First-principles data

Ge₂Ni₂Pd₄Si (space group No. 38) was studied in DFT-r2SCAN, where its DOS within ~0.4 eV of E_F equals 0.267 states/eV per atom. Within TASK, the (100) Al₂Ga₃P₄Sb surface (space group No. 44) (7.9 Å film) is found to have a theoretical min. direct gap of 1.672 eV.